Calculated properties

At the r2SCAN+rVV10 level, CuHg3AlO5 [P21] shows a ρ_calc of 9.36 g/cm^3, an energy relative to the most stable decomposition products of 35 meV atom⁻¹ and a cohesive energy per atom of 3.63 eV per atom.
At the r2SCAN+rVV10 level, CsBaBi [F-43m] shows a ρ_calc of 4.92 g/cm^3, an energy relative to the most stable decomposition products of 164 meV atom⁻¹ and a cohesive energy per atom of 2.62 eV per atom.
According to r2SCAN, InWO [P-3] has a ρ_calc of 10.47 g/cm^3, an energy relative to the most stable decomposition products of 169 meV atom⁻¹, a cohesive energy per atom of 5.28 eV per atom and a density of states at the Fermi energy of 0.40 per eV per atom.
According to r2SCAN, Sc5C3As [Cmcm] has a ρ_calc of 3.99 g/cm^3, an energy relative to the most stable decomposition products of 19 meV atom⁻¹, a cohesive energy per atom of 5.94 eV per atom and a density of states at the Fermi energy of 0.20 per eV per atom.
At the r2SCAN+U+rVV10 level, Cr2Os2O11 [R-3m] shows a ρ_calc of 5.54 g/cm^3 and an energy relative to the most stable decomposition products of 168 meV atom⁻¹.
According to r2SCAN+rVV10, CsRb2TlAt4 [Pmm2] has a ρ_calc of 5.89 g/cm^3 and an energy relative to the most stable decomposition products of 35 meV atom⁻¹.
At the r2SCAN+U level, MnSbO(BO3) [Pnma] shows a ρ_calc of 4.50 g/cm^3 and an energy relative to the most stable decomposition products of 38 meV atom⁻¹.
According to r2SCAN+rVV10, Ga2Sn2O3 [C2/m] has a ρ_calc of 6.56 g/cm^3, an energy relative to the most stable decomposition products of 61 meV atom⁻¹, a cohesive energy per atom of 4.55 eV per atom and a density of states at the Fermi energy of 0.16 per eV per atom.
According to r2SCAN, YRh2PdPt4Al4 [I4/mmm] has a ρ_calc of 11.94 g/cm^3, a cohesive energy per atom of 5.82 eV per atom and a density of states at the Fermi energy of 0.155 per eV per atom.
At the r2SCAN+rVV10 level, PbAuInO5 [P212121] shows a ρ_calc of 9.02 g/cm^3, an energy relative to the most stable decomposition products of 12 meV atom⁻¹ and a cohesive energy per atom of 4.03 eV per atom.
At the r2SCAN+rVV10 level, GeSi2Te5 [P-1] shows a ρ_calc of 4.80 g/cm^3, an energy relative to the most stable decomposition products of 29 meV atom⁻¹ and a cohesive energy per atom of 3.33 eV per atom.
At the r2SCAN level, V2OSe2 [I4/mmm] shows a ρ_calc of 4.77 g/cm^3, an energy relative to the most stable decomposition products of 62 meV atom⁻¹, a cohesive energy per atom of 4.94 eV per atom and a density of states at the Fermi energy of 0.40 per eV per atom.
At the r2SCAN level, W6Ge [P4/mmm] shows a ρ_calc of 17.82 g/cm^3, an energy relative to the most stable decomposition products of 189 meV atom⁻¹, a cohesive energy per atom of 7.19 eV per atom and a density of states at the Fermi energy of 0.62 per eV per atom.
According to r2SCAN+rVV10, CsGaO2 [I-42d] has a ρ_calc of 5.57 g/cm^3, an energy relative to the most stable decomposition products of -119 meV atom⁻¹ and a cohesive energy per atom of 4.43 eV per atom.
According to r2SCAN+rVV10, CrSiTeO7 [P21] has a ρ_calc of 4.44 g/cm^3, an energy relative to the most stable decomposition products of 105 meV atom⁻¹ and a cohesive energy per atom of 5.00 eV per atom.
According to r2SCAN+rVV10, PtIrBr7 [P-1] has a ρ_calc of 6.46 g/cm^3, an energy relative to the most stable decomposition products of 3 meV atom⁻¹ and a cohesive energy per atom of 3.02 eV per atom.
At the r2SCAN+rVV10 level, Sr2TaP2 [Pnma] shows a ρ_calc of 5.38 g/cm^3, an energy relative to the most stable decomposition products of 99 meV atom⁻¹, a cohesive energy per atom of 4.92 eV per atom and a density of states at the Fermi energy of 0.13 per eV per atom.
According to r2SCAN, Ni8Be3AlSi4 [R3] has a ρ_calc of 6.35 g/cm^3, an energy relative to the most stable decomposition products of 15 meV atom⁻¹, a cohesive energy per atom of 4.95 eV per atom and a density of states at the Fermi energy of 0.15 per eV per atom.
At the r2SCAN level, LiMg2FeTe4 [I-42m] shows a ρ_calc of 4.04 g/cm^3, an energy relative to the most stable decomposition products of 65 meV atom⁻¹ and a cohesive energy per atom of 3.07 eV per atom.
According to r2SCAN+rVV10, LaSi3As5 [Cmcm] has a ρ_calc of 4.73 g/cm^3, an energy relative to the most stable decomposition products of 143 meV atom⁻¹, a cohesive energy per atom of 4.13 eV per atom and a density of states at the Fermi energy of 0.03 per eV per atom.
At the r2SCAN level, Sr2Co2ScN3 [P2/m] shows a ρ_calc of 4.89 g/cm^3, an energy relative to the most stable decomposition products of 89 meV atom⁻¹, a cohesive energy per atom of 4.83 eV per atom and a density of states at the Fermi energy of 0.03 per eV per atom.
At the r2SCAN level, Ga2TaO5 [P21/c] (no spin) shows a ρ_calc of 7.08 g/cm^3 and a cohesive energy per atom of 5.91 eV per atom.
At the r2SCAN+rVV10 level, SbAsSe4 [Cm] shows a ρ_calc of 5.17 g/cm^3, an energy relative to the most stable decomposition products of 39 meV atom⁻¹ and a cohesive energy per atom of 2.92 eV per atom.
According to r2SCAN, Nb2N [Pnnm] has a ρ_calc of 8.22 g/cm^3, a cohesive energy per atom of 6.90 eV per atom and a density of states at the Fermi energy of 0.455 per eV per atom. Experimentally, Nb2N (hexagonal close-packed, P63/mmc) has a density of 8.08 g/cm³ (pycnometry).
At the r2SCAN+rVV10 level, Ti2SnO6 [P21/c] shows a ρ_calc of 5.31 g/cm^3, an energy relative to the most stable decomposition products of 12 meV atom⁻¹ and a cohesive energy per atom of 6.27 eV per atom.
According to r2SCAN, TmCrGe [Pnma] has a ρ_calc of 8.31 g/cm^3, an energy relative to the most stable decomposition products of 1 meV atom⁻¹ and a density of states at the Fermi energy of 0.16 per eV per atom.
At the r2SCAN level, NiPt7 [Fm-3m] shows a ρ_calc of 19.90 g/cm^3 and a cohesive energy per atom of 5.60 eV per atom.
At the r2SCAN level, AgBSe2 [I-42d] shows a ρ_calc of 6.01 g/cm^3, an energy relative to the most stable decomposition products of 54 meV atom⁻¹ and a cohesive energy per atom of 3.66 eV per atom.
According to r2SCAN, Zr3Co3GaGe2 [P-62m] has a ρ_calc of 7.78 g/cm^3, an energy relative to the most stable decomposition products of -15 meV atom⁻¹, a cohesive energy per atom of 5.30 eV per atom and a density of states at the Fermi energy of 0.19 per eV per atom.
According to r2SCAN+rVV10, CuGa2RhS5 [Pm] has a ρ_calc of 4.62 g/cm^3, an energy relative to the most stable decomposition products of 24 meV atom⁻¹ and a cohesive energy per atom of 4.19 eV per atom.
At the r2SCAN+rVV10 level, CoMo3Te4 [P-1] shows a ρ_calc of 7.57 g/cm^3, an energy relative to the most stable decomposition products of 73 meV atom⁻¹ and a cohesive energy per atom of 4.31 eV per atom.
According to r2SCAN, Ru3O4 [P-1] has a ρ_calc of 8.02 g/cm^3, an energy relative to the most stable decomposition products of 89 meV atom⁻¹, a cohesive energy per atom of 5.26 eV per atom and a density of states at the Fermi energy of 0.43 per eV per atom.